DFT results

| Compound | Symmetry | Functional | Electronic DOS in a window of about ±0.4 eV centered on the Fermi energy [states/eV per atom] |
|---|---|---|---|
| Ti7MoC4 | R3m | r²SCAN-L | 0.670 |